DFT-PBEsol run on MgGeBi2 in #122 (remark: without LO-TO splitting) finished: highest phonon wavenumber at q = 0 (without LO–TO splitting) = 228 cm^-1
DFT (r2SCAN) run on barium palladium oxide (BaPdO3) in #221 finished: E_form = -1.5 eV per atom
HSE06+BSE run on GeC in #136, constrained to the SiC lattice finished: BSE refractive index at 589 nm = 2.735
DFT-PBEsol run on Ba2LaBiO6 in C2/m, -4.5% uniaxial strain along [010] finished: mean atomic volume = 16 A^3/atom
PET-MAD-S 1.6 (machine-learned potential) run on GaBP2 in #8 finished: polycrystalline longitudinal sound velocity = 7.764 km s⁻¹, shear sound speed (polycrystalline) = 4.760 km s⁻¹, elastic Debye temperature θ_D = 627.9 K
DFT (r2SCAN) run on barium lanthanum copper arsenide (BaLaCu2As2) in #164 finished: E_form = -1.0 eV per atom
DFT-PBEsol run on Pd-Mg compound PdMg in #166 finished: cell parameter a = 4.447 Å, length of lattice vector c = 5.439 Å, density = 6.993 g/cm3, mean nearest-neighbour distance = 2.719 Å, average nearest-neighbor distance around Mg (CN = 8) = 2.722 Å
mBEEF run on tantalum sulfide (TaS) in #194 finished: density of electronic states g(E) within roughly 0.2 eV on either side of the Fermi level = 0.567 states/eV per atom, average electron speed at the Fermi level = 6.492 10⁵ m/s
DFT-PBEsol run on CuNiCo4 in F-43m, on the lattice of TiNiCo4 finished: computed band gap E_g = 0.0 eV
DFT (r2SCAN) run on yttrium gold oxide (YAuO2) in #194 finished: mean atomic volume = 16 A^3/atom
DFT-PBEsol run on calcium cadmium arsenide (CaCd2As2) in #164 finished: compression modulus = 56 GPa
HSE06+D3(BJ) run on indium telluride (In2Te5) in #12, under uniaxial strain of +2.25% in the [010] direction, other dimensions fixed finished: computed band gap E_g = 0.9 eV
DFT-PBEsol run on iron zinc germanide (Fe6ZnGe) in #123 finished: second-order elastic constant C13 = 172.2 GPa, second-order elastic constant C33 = 219.3 GPa, second-order elastic constant C44 = 135.8 GPa, maximum atom-resolved spin moment = 2.435 μ_B, VRH Poisson's ratio = 0.333
hybrid DFT (HSE06) run on lithium indium telluride (LiInTe2) in #164 (remark: without LO-TO splitting) finished: highest phonon wavenumber at q = 0 (without LO–TO splitting) = 241 cm^-1
DFT-PBEsol run on ZnCd3STe3 in #156 (remark: without LO-TO splitting) finished: highest phonon wavenumber at q = 0 (without LO–TO splitting) = 270 cm^-1
DFT-PBEsol run on NiAs-type TiSe in P63/mmc, +2% biaxial strain in the (11-20) plane, other dimensions held (remark: without LO-TO splitting) finished: highest phonon wavenumber at q = 0 (without LO–TO splitting) = 250 cm^-1
r2SCAN+D3(BJ)-ATM run on barium calcium tantalum oxide (Ba2CaTaO6) in #12 finished: mean atomic volume = 15 A^3/atom
DFT-PBEsol run on NaGeCl3 in #161 finished: mean atomic volume = 27 A^3/atom
HSE12s+SOC run on palladium platinum germanide (Pd3PtGe4) in #6 finished: density of electronic states g(E) within roughly 0.2 eV on either side of the Fermi level = 0.248 states/eV per atom
hybrid DFT (HSE06) run on cobalt silicide (Co3Si) in #194, under uniaxial strain of +2.4% in the [0001] direction, other dimensions fixed finished: density of electronic states g(E) within roughly 0.2 eV on either side of the Fermi level = 0.494 states/eV per atom, strain energy per atom = 9.079 meV atom⁻¹, uniaxial stress σ (positive in tension) = 11.98 GPa
DFT (LDA) run on chromium germanide (CrGe) in #198, (001) plane strained biaxially by +1.5% finished: density of electronic states g(E) within roughly 0.2 eV on either side of the Fermi level = 0.934 states/eV per atom, spin polarisation in the vicinity of the Fermi level = 33.65 %, maximum atom-resolved spin moment = 0.865 μ_B, strain energy per atom = 6.093 meV atom⁻¹, direction-averaged in-plane stress σ_ip (positive for tension) = 5.029 GPa
DFT-PBEsol run on NiRhF6 in R-3, -1.2% biaxial strain in the (0001) plane finished: net magnetization = 0.4 μ_B/atom
r2SCAN+D3(BJ) run on 1:2 ordered perovskite Ta2CaBa3O9 finished: mean high-frequency relative permittivity = 4.221, long-wavelength index of refraction (isotropic average) = 2.054, n_e − n_o = -0.030
AFQMC run on AlZnSbSe in #160 finished: cohesive energy = 3.151 eV per atom
hybrid DFT (HSE06) run on Mn-Au compound MnAu2 in #139 finished: net magnetization = 1.5 μ_B/atom [observed: saturation moment per atom 1.16 μB (tetragonal, in a saturating field, field-induced ferromagnetic state, extrapolated to infinite field and 0 K, magnetization)]
DFT-PBEsol run on vanadium iron aluminum germanide (VFe4AlGe2) in #166 finished: lowest zone-center optical phonon frequency (negative if imaginary) = 164.6 cm^-1
r2SCAN+D3(BJ)-ATM run on CaFe2O4-type Y2SrO4 (remark: doubtful: it includes the strain energy of another functional's geometry) finished: E_form = -3.7 eV per atom
DFT-PBEsol run on Al3InAs2Sb2 in #160, (0001) plane strained biaxially by -3% finished: mean atomic volume = 26 A^3/atom
MS-B86bl run on chalcopyrite AlGaN2, (100) plane strained biaxially by +1.6% finished: mean atomic volume = 11 A^3/atom
sX-LDA run on alpha-Bi2Se3 finished: computed band gap E_g = 0.6 eV [observed: band gap 0.27 eV (tetradymite, 298 K)]
HSEsol run on Sc-Ag-Cd compound ScAgCd2 in #225, (111) plane strained biaxially by +1.6% finished: density of electronic states g(E) within roughly 0.2 eV on either side of the Fermi level = 0.385 states/eV per atom, average electron speed at the Fermi level = 6.680 10⁵ m/s, strain energy per atom = 5.641 meV atom⁻¹, direction-averaged in-plane stress σ_ip (positive for tension) = 2.873 GPa
MACE-MPA-0 (machine-learned potential) run on lanthanum gallium germanide (LaGa2Ge2) in #164 finished: compression modulus = 57 GPa